Calculated properties

We ran r²SCAN on tetragonal Ba₂MgZn₃Si₄ (P4̄m2) and found that its absorption of a small sphere in water (400 to 700 nm) is 11 μm²/μm³ and its absorption of a small sphere in water (700 to 1350 nm) is 7.0 μm²/μm³.

We ran r²SCAN on orthorhombic UMnAl₂ (Cmcm) and found that its mean Bader charge (U) is 0.73 e, its mean Bader charge (Mn) is -1.70 e and its mean Bader charge (Al) is 0.48 e.

We ran r²SCAN on the 193Ir Mössbauer effect in orthorhombic Mn₂IrO₆ (Pnnm) and found that its isomer shift against Ir metal (Ir) is -0.49 mm/s.

When tetragonal YZn₂Sn (P4/mmm) is calculated with r²SCAN, the states at the Fermi level per eV per atom of its element (Y 4d) is 0.56, the states at the Fermi level per eV per atom of its element (Zn 3d) is 0.006, the states at the Fermi level per eV per atom of its element (Sn 5s) is 0.012 and the states at the Fermi level per eV per atom of its element (Sn 5p) is 0.20.